Computed values

| Crystal | Space group | System | Method | Remark | Result |
|---|---|---|---|---|---|
| Ag2 Ca1 O6 Se2 | C2/m, monoclinic | - | r²SCAN | has imaginary modes; without LO-TO splitting | highest zone-center phonon frequency 815 cm⁻¹ |
| sulvanite-type Cu3VTe4 | - | - | r2SCAN+rVV10 | - | rms displacement along one axis at 0 K (Cu) 0.048 Å; rms displacement along one axis at 0 K (V) 0.041 Å; rms displacement along one axis at 0 K (Te) 0.039 Å |
| Mg3 O6 Te1 | R-3, rhombohedral | holes | HSE06+SOC | The holes are so heavy that they may hop rather than move in bands, which the calculation assumes | highest power factor over relaxation time (300 K) 15 ×10¹⁰ W/(m K² s); highest power factor over relaxation time (600 K) 19 ×10¹⁰ W/(m K² s); highest power factor over relaxation time (900 K) 19 ×10¹⁰ W/(m K² s) |
| Al2 Ge1 N4 Zn1 | I-42m, tetragonal | - | r²SCAN | signs depend on the cell's orientation | piezoelectric stress coefficient (e14) -0.40 C/m²; piezoelectric stress coefficient (e36) -0.45 C/m² |